DFT results

* monoclinic MoVTi₃ (P2₁/m, No. 11): r2SCAN density 5.96 g/cm³, energy above competing phases 8 meV/atom, cohesive energy 4.92 eV/atom, states at Fermi level 0.97 per eV per atom
* hexagonal RuCo₃Lu₂ (P6₃/mmc, No. 194): PBEsol+DMFT at 600 K with a fixed double counting magnetic ions' share of the states at the poorer edge of the gap by DMFT, taken as 0 if there is no gap or a wide band sets it 0.00 %
* V2FeSi (Ama2): r2SCAN shear modulus 120 GPa, Young's modulus 293 GPa
* calcio-olivine (Ca₂SiO₄): diffusion Monte Carlo on cohesion (with LDA's fixed nodes, against r²SCAN) correction by diffusion Monte Carlo to the cohesive energy -0.06 eV per atom
* trigonal Co₃MnGe₂ (P3̄m1, No. 164): r²SCAN+DMFT at 600 K with a fixed double counting, paramagnetic paramagnet's gap by DMFT 0.0 eV, largest instantaneous local moment along one axis by DMFT 3.57 μB, lasting local moment by DMFT 3.38 μB
* trigonal Bi₂Ca₅Se₂S₆ (P3̄m1, No. 164): r²SCAN+rVV10 bulk modulus 46 GPa
* LaZnSbO (P4/nmm), (102) surface: r2SCAN ionization energy 3.46 eV
* orthorhombic SrSi₆N₈ (Imm2, No. 44): AFQMC on cohesion (with the RPA's size correction) cohesive energy by AFQMC 5.90 eV per atom, share of the cohesive energy that comes from correlation 36.8 %
* rhombohedral Nb₃N₂ (R3̄c, No. 167): r2SCAN shear modulus 130 GPa, Young's modulus 338 GPa
* triclinic Na₂LiP₃O₉·4H₂O (P1̄, No. 2): r²SCAN+rVV10 magnetic moment 0.00 μB per atom
* Be2SeS (P-4m2): r2SCAN formation energy -1.06 eV per atom
* Tl2SnSb2Se6 (P-31m): PBEsol volume 28.8 Å³ per atom
* MgFeCrO4 (Imma): r²SCAN+U+rVV10 volume 10.5 Å³ per atom
* hexagonal BeLiSb (P6₃mc, No. 186): r2SCAN shear modulus 51 GPa, Young's modulus 118 GPa
* hexagonal LiIO₄·3H₂O (P6₃mc, No. 186): r²SCAN+rVV10 density 2.92 g/cm³, energy above competing phases 58 meV/atom, cohesive energy 3.41 eV/atom
* orthorhombic ScLaO₃ (Imma, No. 74): r²SCAN+rVV10 magnetic moment 0.00 μB per atom